Computed values

Crystal & Symmetry & Functional & Hole mass (harmonic mean over directions) [m_e] \\
\hline
CsRbK$_{2}$Pd$_{2}$Te$_{4}$ & C2 & HSE06 & 0.515 \\
Li$_{2}$PbGeSe$_{4}$ & I$\bar{4}$2m & WC & 0.517 \\